DFT results

| Formula | Space group | System | Method | Remark | Result |
|---|---|---|---|---|---|
| MgAu$_{6}$Ag | P-6m2, no. 187 | Li atom occupying an Au lattice site (Li$_{Au}$) (site 2 of 2), 1 in 18 | MS2 | doubtful: it includes the strain energy of another functional's geometry | substitutional energy -0.8 eV |
| Sn$_{2}$BiSbSeS$_{4}$ | Cm, no. 8 | - | r2SCAN meta-GGA | - | formation energy per atom -0.3 eV atom⁻¹ |